According to r2SCAN+rVV10, monoclinic P21/c Hf₀.₅Zr₀.₅O₂ doped with 6.25% Ge on the cation sites (clamped to the polar phase's (001) plane at +1% biaxial strain, in its own lowest orientation, one quasi-random Hf15Zr15Ge2O64 cell) has an average Z*_Born(Ge) of 4.44 e, an average Z*_Born(Hf) of 5.16 e, an average Z*_Born(Zr) of 5.26 e and an average Z*_Born(O) of -2.58 e.